* ordered Hf0.8Zr0.2Se2 (C2/m), 2D form, 1 layer thick: vdW-DF-C09 hole effective mass (harmonic mean over directions) 0.174 m₀
* beta-GaSe (P63/mmc), sheet, 2 layers: PBE+D3(BJ) hole effective mass (harmonic mean over directions) 2.217 m₀
* Na2O6IBr (P2_1): PBE hole effective mass (harmonic mean over directions) 2.495 m₀
* Pb4Ga2NbVO12 (I4/mmm): optB86b-vdW (remark: doubtful: the gap is so narrow that the bands may be inverted) hole effective mass (harmonic mean over directions) 0.435 m₀